Calculated properties

CsNaLi2Te2 (P4mm) / DFT (r2SCAN) / hole mass (harmonic mean over directions) 0.793 m_e
SnC2O4 (stannous oxalate) (C2/c) / DFT (LDA) / lowest optical phonon at the zone centre (negative if imaginary) 73.20 cm⁻¹
CdSbP (P3m1) / optB88-vdW (remark: doubtful) / mean Fermi velocity 7.295 10⁵ m/s
CaAu2SiSTe3 (Cm) / DFT (PBEsol) (remark: without LO-TO splitting) / highest zone-center phonon frequency 466 cm-1
Ga2S2Te (Cc), uniaxial [100] strain of +3% / hybrid DFT (HSE06) / lowest optical phonon at the zone centre (negative if imaginary) 54.76 cm⁻¹
CaZnHgF6 (Imm2) / DFT (PBEsol) / lowest optical phonon at the zone centre (negative if imaginary) -57.30 cm⁻¹ / mean electronic relative permittivity 2.968 / long-wavelength refractive index (mean over directions) 1.723
Sn3Se4Te2 (P-3m1), uniaxial [11-20] strain of -1.6% / HSE06+D3(BJ) / calculated band gap 0.0 eV
MnFeO2 (P4/mmm) / hybrid DFT (HSE06) / calculated band gap 0.0 eV
LuCu2O4 (I4_1/a) / DFT (r2SCAN) / density of states within about 0.4 eV of the Fermi level 0.242 states/eV per atom / spin polarisation near the Fermi level 90.34 % / highest zone-centre vibration of the computed cell 653.3 cm⁻¹ / largest spin moment on one atom 0.343 μB
SiBr2Cl (C2/m) / GW (G0W0@HSE06) / calculated band gap 7.3 eV
In4GaAsSb4 (R3m), 3 GPa / BLYP / density of states within about 0.2 eV of the Fermi level 0.044 states/eV per atom
ZnAlBO4 (I-4), 12 GPa / vdW-DF3-opt1 / volume 9 Å³/atom
Y2Hf2Ru3Ir (I4mm) / DFT (r2SCAN) / volume 18 Å³/atom
ScTaO4 (scandium tantalate) (I-4m2), [001] axis strained by -2.25%, remaining dimensions unchanged / DFT (LDA) / energy relative to the unstrained cell 4.690 meV/atom / uniaxial stress, positive in tension -4.581 GPa
Ir5Si (Cmmm) / DFT (PBEsol) / elastic Debye temperature 378.4 K
Zn2Si (Fm-3m) / hybrid DFT (HSE06) (remark: doubtful) / density of states within about 0.4 eV of the Fermi level 0.170 states/eV per atom
Au2HgGeTe4 (I-42m), uniaxial [100] strain of +1% / DFT (r2SCAN) / volume 32 Å³/atom
V2Ru3 (I4/mmm) / DFT (PBEsol) / elastic constant C33 381.4 GPa / elastic constant C44 102.4 GPa / Drude plasma energy (mean over directions) 3.583 eV / Drude plasma energy (in the basal plane) 4.082 eV / Drude plasma energy (along c) 2.275 eV / resistivity times mean free path, ρλ (mean over directions) 12.19 10⁻¹⁶ Ω m²
Lu3HfPd4 (Cm), uniaxial [001] strain of +1.6% / DFT (PBEsol) / lowest optical phonon at the zone centre (negative if imaginary) 23.71 cm⁻¹
MnAu5 (P-62m), +4.5% shear deformation between [0001] and [1-100] / hybrid DFT (HSE06) / net magnetic moment 0.8 μB/atom
Sr2Ca2Sb2S (I4/mmm) / r2SCAN-L / calculated band gap 1.1 eV
MoVSe4 (P-6m2), on the lattice of MoVS4 / rVV10 / lowest optical phonon at the zone centre (negative if imaginary) 41.75 cm⁻¹
KSmSe2 (R-3m), 1.5 GPa / WC / density of states within about 0.2 eV of the Fermi level 1.996 states/eV per atom / mean Fermi velocity 0.572 10⁵ m/s / spin polarisation near the Fermi level 99.97 % / largest spin moment on one atom 5.312 μB
CsAcSeTe (R3m), uniaxial [0001] strain of -2.4% / PET-OMat-S (machine-learned potential) / volume 43 Å³/atom